Computed values

At the r²SCAN level, Ca₅Bi₆O₈Cl₁₂ in Immm shows a shortest Bi–O bond length of 2.25 Å, a shortest Ca–O bond length of 2.38 Å, a shortest Ca–Cl bond length of 2.57 Å and a shortest Bi–Cl bond length of 3.07 Å. According to r²SCAN, Fe₃Al (triiron aluminide) in I4/mmm has a shortest Fe–Al bond length of 2.51 Å and a Fe–Fe nearest-neighbor distance of 2.52 Å.